We ran r2SCAN on Ta₂Ru(105) surface in I4/mmm and found that its surface energy is 2.69 J/m². We ran G0W0 with spin-orbit coupling on InNbO4 in C2/m and found that its calculated band gap is 5.56 eV. When rubidium zinc phosphate in P2₁ is calculated with r2SCAN+U, scaled to measurement, the energy of Mn²⁺'s emission from r2SCAN+U is 2.45 eV. When the (0001) surface of Ge5Te6 in R-3m is calculated with r2SCAN+rVV10, the surface energy is 0.18 J/m². When Ba₇PbAl₁₆O₃₂ in P3 is calculated with r2SCAN0 (remark: without LO-TO splitting), the top optical phonon is 952 cm⁻¹. We ran r2SCAN on the (210) surface of MnO2 in I4/m and found that its surface energy is 1.08 J/m². When Li₂CuGe in F4̄3m is calculated with r2SCAN+rVV10, the density is 4.88 g/cm³, the energy above competing phases is -26 meV/atom, the cohesive energy is 3.18 eV/atom and the states at Fermi level is 0.25 per eV per atom. We ran r2SCAN on Hf3Zr6O in Cmc21 and found that its net moment is 0.00 μB per atom. We ran r2SCAN on Zr₂AlSi in Amm2 and found that its net moment is 0.00 μB per atom. When Tm₅Rh₄Ge₁₀ in P4/mbm is calculated with r2SCAN, the bulk modulus is 121 GPa. When Zr₃O(112̄6) surface in R32 is calculated with RPBE, the adsorption energy of H by RPBE is -1.153 eV. When LiAg17In9Al9O36 in P3m1 is calculated with r2SCANh, the calculated band gap is 2.02 eV.